We ran v2-sregTM on the MnZr4 (101) surface [I4/m, No. 87] (8.9-Å-thick slab) and found that its density of states within about 0.2 eV of the Fermi level is 1.101 states/eV per atom.

We ran PBEsol on the (110) surface of TiIrPdCu [F-43m] (10.7 Å film) and found that its density of states within about 0.2 eV of the Fermi level is 0.460 states/eV per atom.

When the Al3CoIrNi (010) surface [Amm2, No. 38] (6.2-Å-thick slab) is calculated with HSE06, the density of states within about 0.2 eV of the Fermi level is 0.227 states/eV per atom, the spin polarisation near the Fermi level is 6.14 % and the largest spin moment on one atom is 1.738 μB.

We ran PBEsol on the (110) surface of NbMo2 [I4/mmm] (6.7 Å film) and found that its density of states within about 0.2 eV of the Fermi level is 1.002 states/eV per atom.

We ran PBEsol on Co3Fe2Ni2 [R3m, No. 160] and found that its density of states within about 0.2 eV of the Fermi level is 1.079 states/eV per atom, its spin polarisation near the Fermi level is -53.37 % and its largest spin moment on one atom is 2.408 μB.

We ran r2SCAN on orthorhombic B2CU and found that its density of states within about 0.2 eV of the Fermi level is 1.078 states/eV per atom.

We ran HSE06 on the Bi2Fe (101) surface [I4/mcm, No. 140] (6.5-Å-thick slab) and found that its density of states within about 0.2 eV of the Fermi level is 0.330 states/eV per atom and its spin polarisation near the Fermi level is -14.13 %.

When the (11-20) surface of NbInS2 [P-6m2] (8.2 Å film) is calculated with HSE06, the density of states within about 0.2 eV of the Fermi level is 0.325 states/eV per atom.

When a (110) film of Ti2MoAl (about 14 Å thick, with W for the outermost Ti) is calculated with HSEsol, the density of states within about 0.2 eV of the Fermi level is 0.471 states/eV per atom.

We ran HSE03 on Au8Ge [I4/mmm, No. 139] (remark: doubtful) and found that its density of states within about 0.2 eV of the Fermi level is 0.251 states/eV per atom.

We ran r²SCAN-L on the AlPd2 (110) surface [I4/mmm, No. 139] (14.5-Å-thick slab) and found that its density of states within about 0.2 eV of the Fermi level is 0.359 states/eV per atom.

When the (010) surface of TaRhGe [Pnma] (3.8 Å film) is calculated with rev-vdW-DF2, the density of states within about 0.2 eV of the Fermi level is 0.860 states/eV per atom.

When Ag3Pt2 [R-3m, No. 166] is calculated with PBEsol, the density of states within about 0.2 eV of the Fermi level is 0.371 states/eV per atom, the shear modulus (Hill average) is 58.28 GPa, the Young's modulus (Hill average) is 157.9 GPa, the elastic constant C11 is 310.4 GPa, the elastic constant C12 is 134.5 GPa and the elastic constant C13 is 120.6 GPa.

We ran HSE06 on the (11-20) surface of Co2Ni2InSb [P-6m2] (4.2 Å film) (remark: not the ground state) and found that its density of states within about 0.2 eV of the Fermi level is 0.244 states/eV per atom, its spin polarisation near the Fermi level is 35.84 % and its largest spin moment on one atom is 2.139 μB.

We ran SG4 on the AuCa5Zn4 (110) surface [P4/mmm, No. 123] (7.6-Å-thick slab) and found that its density of states within about 0.2 eV of the Fermi level is 0.813 states/eV per atom.

When the (110) surface of Zr4Zn3Al [P4/mmm] (4.3 Å film) is calculated with r²SCAN+SOC, the density of states within about 0.2 eV of the Fermi level is 1.183 states/eV per atom.